First-principles data

| Crystal | Case | Method | Remark | Result |
|---|---|---|---|---|
| TiCl$_4$ on clean Pt(111) | molecular adsorption, coverage 0.94 nm⁻² | vdW-DF2 | the same calculation in r2SCAN+rVV10 missed its lab check | binding energy to the surface (negative if bound) -0.66 eV |
| AlMe3 adsorbed on bare Ge(111), with adatoms and rest atoms (2×2) | molecular adsorption, coverage 0.60 nm⁻² | RPBE-D3//r²SCAN+rVV10 | the same calculation in r2SCAN+rVV10 missed its lab check; counts from the monomer, though the vapour can be largely dimers; at best metastable, as a reacted form is lower in r2SCAN+rVV10 | binding energy to the surface (negative if bound) -0.76 eV |
| TaI$_3$ on the Si-terminated (10$\bar{1}$2) surface of TaSi$_2$ | - | r²SCAN+rVV10//rev-vdW-DF2 | the same calculation in rev-vdW-DF2 missed its lab check; the surface itself rearranges | ΔE$_{ads}$ (negative for stable adsorption) -5.22 eV; formation energy (reference species: Ta(s), HI(g), H$_2$(g)) -5.14 eV |
| CH4 adsorbed on Si(100)-(2×1), with one H on each dimer atom | coverage 0.85 per nm², intact | RPA@PBEsol//r²SCAN+rVV10 | not checked against measurements | binding energy to the surface (negative if bound) -0.09 eV |
| adsorbed SnI$_4$ on alpha-cristobalite SiO$_2$(101), 4.9 single SiOH/nm² | molecular adsorption, coverage 0.61 nm⁻² | HSE06-D3//r²SCAN+rVV10 | the same calculation in r2SCAN+rVV10 missed its lab check | binding energy to the surface (negative if bound) -0.95 eV |
| HexSH adsorbed on bare TiN(100) | coverage 0.86 per nm², intact | r²SCAN+rVV10 | this method missed its lab check | binding energy to the surface (negative if bound) -1.30 eV |
| HCOOH adsorbed on CO-precovered Ru(0001) with 5.9 CO per nm² | surface cell area 1.02 nm² | optB88-vdW//rev-vdW-DF2 | the same calculation in rev-vdW-DF2 missed its lab check on clean surfaces | ΔE$_{ads}$ (negative for stable adsorption) -0.94 eV; weakening of adsorption relative to the clean surface (positive if weaker) -0.08 eV |
| octafluorocyclobutane adsorbed on fluorinated α-Al2O3(0001), with 15.3 bridging F per nm² | molecular adsorption, coverage 0.73 nm⁻² | HSE06-D3//r²SCAN+rVV10 | not checked against measurements | binding energy to the surface (negative if bound) -0.26 eV |
| Al(Me-amd)I2 surface species on Al/Ni-terminated NiAl(110) | Me-amd: N,N'-dimethylacetamidinate | optB88-vdW//rev-vdW-DF2 | the same calculation in rev-vdW-DF2 missed its lab check; some starts fell apart, so it may be short-lived | ΔE$_{ads}$ (negative for stable adsorption) -1.83 eV; formation energy (reference states: Al(s), CH$_4$(g), NH$_3$(g), HI(g), H$_2$(g)) -0.96 eV |
| SiCl$_4$ on Si-terminated hexagonal MoSi$_2$(10$\bar{1}$1) | - | rev-vdW-DF2 | this method missed its lab check | ΔE$_{ads}$ (negative for stable adsorption) -0.42 eV; ΔE$_{form}$ with HCl, SiH$_4$ and H$_2$ gases as the energy reference -3.58 eV |
| Ru(EtCp)2 adsorbed on bare Cu(111) | coverage 0.67 per nm², intact | vdW-DF2 | the same calculation in r2SCAN+rVV10 missed its lab check | binding energy to the surface (negative if bound) -0.63 eV |
| CH$_2$NH on the mixed aluminum/rhodium-terminated RhAl (110) surface | - | RPBE//rev-vdW-DF2 | the same calculation in rev-vdW-DF2 missed its lab check | ΔE$_{ads}$ (negative for stable adsorption) -0.54 eV; ΔE$_{form}$ with CH$_4$, NH$_3$ and H$_2$ gases as the energy reference 1.92 eV |
| ZnEt2 adsorbed on aminated monoclinic HfO2(001), with 3.8 bridging NH2 and 3.8 bridging OH per nm² | molecular adsorption, coverage 0.95 nm⁻² | rev-vdW-DF2//r²SCAN+rVV10 | not checked against measurements; the surface is metastable, as it has a lower form | binding energy to the surface (negative if bound) -0.77 eV |
| Cr(CO)6 adsorbed on bare anatase TiO2(101) | coverage 0.86 per nm², intact | HSE06-D3//r²SCAN+rVV10 | not checked against measurements | binding energy to the surface (negative if bound) -0.93 eV |
| SiMe3(NEt2) adsorbed on amorphous Si2N2O with 1.7 NH2, 3.4 OH and 3.4 NH per nm² | molecular adsorption, coverage 0.85 nm⁻² | ωB97M-V//r²SCAN+rVV10 | not checked against measurements; one small patch, and a learned potential made the glass; the surface is metastable, as it has a lower form | binding energy to the surface (negative if bound) -0.85 eV |
| octafluorocyclobutane adsorbed on bare β-Ga2O3(010) | molecular adsorption, coverage 0.73 nm⁻² | ωB97M-V//r²SCAN+rVV10 | not checked against measurements; the surface is metastable, as it has a lower form | binding energy to the surface (negative if bound) -0.64 eV |
| cyclo[CH(SiI$_3$)CHCHCHCH] adsorbate on PtSi(011) with Si termination (axes b < a < c) | - | optB88-vdW//rev-vdW-DF2 | the same calculation in rev-vdW-DF2 missed its lab check | ΔE$_{ads}$ (negative for stable adsorption) -2.42 eV; formation energy with HI(g), SiH$_4$(g), CH$_4$(g) and H$_2$(g) as reference species 1.29 eV |
| Ni(iPr-dad)2 adsorbed on Si-terminated NiSi2(111) | iPr-dad: 1,4-diisopropyl-1,4-diazabutadiene | optB88-vdW//rev-vdW-DF2 | the same calculation in rev-vdW-DF2 missed its lab check | ΔE$_{ads}$ (negative for stable adsorption) -1.49 eV; formation energy relative to Ni(s), CH$_4$(g), NH$_3$(g) and H$_2$(g) 13.91 eV |
| CH3OH adsorbed on Rh(111) precovered with 1.9 acac per nm² | 1.57 nm² cell, acac: acetylacetonate | optB88-vdW//rev-vdW-DF2 | the same calculation in rev-vdW-DF2 missed its lab check on clean surfaces | ΔE$_{ads}$ (negative for stable adsorption) -1.04 eV |
| HfCl$_4$ on GaAs(100)-(2×2) whose top layer is As dimers, each capped by one H | molecular adsorption, coverage 0.78 nm⁻² | rev-vdW-DF2//r²SCAN+rVV10 | not checked against measurements | binding energy to the surface (negative if bound) -0.73 eV |
| Ir(MeCp)(cod) adsorbed on Ir(111) precovered with 0.6 (MeCp) per nm² | 1.61 nm² cell, cod: 1,5-cyclooctadiene | RPBE//rev-vdW-DF2 | the same calculation in rev-vdW-DF2 missed its lab check on clean surfaces | ΔE$_{ads}$ (negative for stable adsorption) 0.51 eV |
| H$_2$ on clean W(110) | molecular adsorption, coverage 0.88 nm⁻² | r²SCAN+rVV10 | this method missed its lab check; partly dissociated, with a bond stretched by over 18%; at best metastable, as a reacted form is lower in r2SCAN+rVV10 | binding energy to the surface (negative if bound) -0.57 eV |
| SiF$_2$ adsorbed on the (010) surface of NiSi with mixed Ni/Si termination (lattice parameters b < a < c) | - | RPBE//rev-vdW-DF2 | the same calculation in rev-vdW-DF2 missed its lab check; some starts fell apart, so it may be short-lived | ΔE$_{ads}$ (negative for stable adsorption) -1.75 eV; ΔE$_{form}$ with HF, SiH$_4$ and H$_2$ gases as the energy reference -2.64 eV |
| SiH2(NEt2)2 adsorbed on β-Si3N4(0001) with 6.0 OH and 6.0 NH per nm² | coverage 0.67 per nm², intact | rev-vdW-DF2//r²SCAN+rVV10 | not checked against measurements; the surface is metastable, as it has a lower form | binding energy to the surface (negative if bound) -0.81 eV |
| MeOH adsorbed on bare amorphous InGaZnO4 | molecular adsorption, coverage 0.86 nm⁻² | HSE06-D3//r²SCAN+rVV10 | not checked against measurements; one small patch, and a learned potential made the glass | binding energy to the surface (negative if bound) -1.50 eV |
| Sn(NMe2)4 adsorbed on bare rutile SnO2(110) | molecular adsorption, coverage 0.78 nm⁻² | HSE06-D3//r²SCAN+rVV10 | not checked against measurements; depends on the slab's thickness | binding energy to the surface (negative if bound) -3.28 eV |
| WCl$_5$ on clean RuAl(110) | molecular adsorption, coverage 1.00 nm⁻² | r²SCAN+rVV10 | this method missed its lab check; at best metastable, as a reacted form is lower in r2SCAN+rVV10 | binding energy to the surface (negative if bound) -4.52 eV |
| atomic N adsorbed on bare bixbyite Y2O3(111) | coverage of 0.52 nm⁻² | ωB97M-V//r²SCAN+rVV10 | not checked against measurements | binding energy to the surface (negative if bound) -1.83 eV; adsorption energy using one-half the total energy of free N$_2$ as the zero 3.18 eV |
| H$_2$ adsorbed on Mo(110) with an O precoverage of 10.7 nm⁻² | surface cell area 1.12 nm² | optB88-vdW//rev-vdW-DF2 | the same calculation in rev-vdW-DF2 missed its lab check on clean surfaces; the layer has a lower arrangement that the search missed | ΔE$_{ads}$ (negative for stable adsorption) -0.19 eV |
| Si$_{0.5}$Ge$_{0.5}$(100)-(2×1) with H-capped dimers (one H per dimer atom) and adsorbed SiF$_2$ | molecular adsorption, coverage 0.82 nm⁻² | HSE06-D3//r²SCAN+rVV10 | not checked against measurements; one random arrangement of the alloy; at best metastable, as a reacted form is lower in r2SCAN+rVV10 | binding energy to the surface (negative if bound) -0.48 eV |
| BCl3 adsorbed on diamond(100)-(2×1), with one H on each dimer atom | coverage 0.99 per nm², intact | rev-vdW-DF2//r²SCAN+rVV10 | not checked against measurements | binding energy to the surface (negative if bound) -0.29 eV |
| Pt(MeCp)Me3 adsorbed on bare CoSi2(111), ending in a Si-Co-Si trilayer | molecular adsorption, coverage 0.91 nm⁻² | r²SCAN+rVV10 | not checked against measurements | binding energy to the surface (negative if bound) -0.87 eV |